CaCdNb4O12 in C2/m, uniaxial strain ε = -0.5% along [010] by DFT-PBEsol → E(ε) − E(0) 0.203 meV per atom, uniaxial normal stress (compression negative) -0.886 GPa
Rh8Au in I4/mmm, (001)-plane biaxial strain: -3%, cell clamped out of plane by GFN1-xTB (tight binding) → E(ε) − E(0) 34.56 meV per atom, average in-plane normal stress (+ tensile, − compressive) -14.64 GPa
Sc5Pt4Sn in P4/mmm, uniaxial strain ε = +2.4% along [100] by DFT (r2SCAN) (remark: doubtful: the k-mesh, or the interpolation on it, may be too coarse) → E(ε) − E(0) 0.958 meV per atom, uniaxial normal stress (compression negative) 0.538 GPa
Pd3Ni3GeSi5 in P4mm, uniaxial strain ε = -3.6% along [110] by SevenNet-l3i5 (machine-learned potential) (remark: doubtful: it relaxed to a cell whose proportions differ from the given one's by over 8%) → E(ε) − E(0) 10.13 meV per atom, uniaxial normal stress (compression negative) -7.064 GPa
Cs2Sr2PAs in P4mm, -1.5% biaxial strain in the (001) plane by PET-OMAD-S (machine-learned potential) → E(ε) − E(0) 1.843 meV per atom, average in-plane normal stress (+ tensile, − compressive) -0.520 GPa
B20 NiSi, +1.5% [001]/[110] shear strain by PET-OMat-S (machine-learned potential) → E(ε) − E(0) 0.402 meV per atom, shearing stress (τ) 0.757 GPa
CoPt6In in P4/mmm, +0.5% biaxial strain parallel to (001) by MACE-MPA-0 (machine-learned potential) (remark: not the ground state) → E(ε) − E(0) 0.500 meV per atom, average in-plane normal stress (+ tensile, − compressive) 1.010 GPa
FeNi5 in P4/mmm, +3% biaxial strain in the (001) plane, other dimensions held by PET-OMat-S (machine-learned potential) → E(ε) − E(0) 22.85 meV per atom, average in-plane normal stress (+ tensile, − compressive) 10.54 GPa
B19 MoRh, +2% biaxial strain parallel to (100) by SevenNet-0 (machine-learned potential) → E(ε) − E(0) 12.89 meV per atom, average in-plane normal stress (+ tensile, − compressive) 6.712 GPa
SrCuMnGe2 in I-4m2, uniaxial strain ε = +1% along [001] by HSEsol (remark: doubtful) → E(ε) − E(0) 0.635 meV per atom, uniaxial normal stress (compression negative) 0.980 GPa
In2Sn7 in P-31m, -0.5% biaxial strain parallel to (0001) by DFT (r2SCAN) (remark: doubtful) → E(ε) − E(0) 0.343 meV per atom
GaAl5As4Sb2 in P3m1, +3.6% [0001]/[1-100] shear strain by DFT-PBEsol → E(ε) − E(0) 2.722 meV per atom, shearing stress (τ) 0.973 GPa
Hf3Br2Cl4 in P3m1, -2.25% biaxial strain parallel to (0001) by rev-vdW-DF2 (remark: doubtful: two programs disagree under rev-vdW-DF2) → E(ε) − E(0) 12.95 meV per atom
AlIn2Sb3 in Imm2, +2% axial strain along [100] at fixed cross-section by CHGNet 0.3.0 (machine-learned potential) (remark: doubtful: it relaxed to a cell whose proportions differ from the given one's by over 8%) → E(ε) − E(0) 1.818 meV per atom, uniaxial normal stress (compression negative) 0.975 GPa
Ru2Al3 in I4/mmm, +1.5% axial strain along [100] at fixed cross-section by r2SCAN-L → E(ε) − E(0) 3.076 meV per atom, uniaxial normal stress (compression negative) 4.792 GPa
RhNiZnGa in F-43m, +1.2% biaxial strain parallel to (110) by MACE-MPA-0 (machine-learned potential) → E(ε) − E(0) 2.894 meV per atom, average in-plane normal stress (+ tensile, − compressive) 2.848 GPa
Ba4PbSeI2 in P2/m, (001)-plane biaxial strain: -4.5%, cell clamped out of plane by WC → E(ε) − E(0) 30.95 meV per atom, average in-plane normal stress (+ tensile, − compressive) -2.988 GPa
Cr2Se3 in P-31c, +2% biaxial strain parallel to (0001) by PET-OMat-S (machine-learned potential) → E(ε) − E(0) 5.802 meV per atom, average in-plane normal stress (+ tensile, − compressive) 2.184 GPa
ZrSe2O6 in P-3m1, +3% biaxial strain parallel to (0001) by r2SCAN+D3(BJ) (remark: doubtful) → E(ε) − E(0) 15.85 meV per atom
TiMo2Se6 in P3m1, +1.8% shear strain between [1-100] and [11-20] by rev-vdW-DF2 → E(ε) − E(0) 1.090 meV per atom, shearing stress (τ) 0.960 GPa
Ag in Im-3m, uniaxial strain ε = +3.6% along [001] by DFT-PBEsol (remark: doubtful) → E(ε) − E(0) -5.509 meV per atom
Pt7Pd in Fm-3m, +0.75% biaxial strain in the (001) plane by EAM (force field) → E(ε) − E(0) 1.205 meV per atom, average in-plane normal stress (+ tensile, − compressive) 1.662 GPa
Sn3Sb2Se6 in P-31m, +1.5% [11-20]/[0001] shear strain by PET-MAD-S 1.6 (machine-learned potential) → E(ε) − E(0) 0.572 meV per atom, shearing stress (τ) 0.405 GPa
Hg2Mg5S4Se3 in R3m, +4.5% biaxial strain parallel to (11-20) by DFT (r2SCAN) → E(ε) − E(0) 26.36 meV per atom, average in-plane normal stress (+ tensile, − compressive) 3.818 GPa